At the PBEsol level, a single Co adatom on 1 ML pseudomorphic Ag/Ru(0001) (remark: not checked against measurements; the added element's arrangement is assumed) shows a hopping diffusion barrier E_hop along the lowest-barrier direction of 0.069 eV. At the RPBE level, one Mo adatom on the Cu(110) surface biaxially compressed by 3% (remark: not checked against measurements; the adatom is metastable, as it's lower once it enters or rearranges the surface; the adatom is partly embedded, or the surface buckles under it) shows a hopping diffusion barrier E_hop along the lowest-barrier direction of 0.209 eV, an adatom migration barrier for hopping in the second most favorable direction of 1.352 eV and an exchange diffusion barrier with a surface atom of 0.056 eV.